Formula & Symmetry & Functional & Formation energy from the elements [eV per atom] \\
\hline
K$_3$YCl$_6$ & Fm-3m, #225 & r2SCAN0 & -2.4 \\